DFT results

At the PBEsol level, the (001) surface of Ruddlesden-Popper Ba2PbO4 (I4/mmm) (6.6 Å film) shows an ionisation energy of 3.78 eV.